DFT results

Calculations on a nitrogen interstitial defect (Nᵢ) in WO₃ (tungstia) in #14 with HSE06 hybrid DFT (remark: a lower state may be missing; the host's gap is unsure; this method missed its lab check) yield a charge-state transition level (+/3+) referenced to the VBM of 2.23 eV, a charge-state transition level (+/3+) under the CBM of 0.87 eV, a charge-state transition level (0/+) referenced to the VBM of 2.52 eV and a charge-state transition level (0/+) under the CBM of 0.58 eV.